We ran r2SCAN on the (110) surface of Ba2SeTe (P4/mmm) (10.1 Å film) and found that its calculated smallest direct gap is 2.191 eV.
When a neutral Pt vacancy (site 1 of 4) in Pt4Cu2Al9 (P3m1) (45-atom cell, from the pure elements) is calculated with BEEF-vdW (remark: doubtful: it includes the strain energy of another functional's geometry), the defect formation energy is 2.80 eV.
When Mo2AsS2 (P2_1/m, monoclinic) is calculated with r²SCAN+SOC, the density of states within about 0.2 eV of the Fermi level is 0.322 states/eV per atom.
We ran HSEsol+SOC on the (10-10) surface of NbAu2 (P6/mmm) (16.0 Å film) and found that its density of states within about 0.2 eV of the Fermi level is 0.457 states/eV per atom.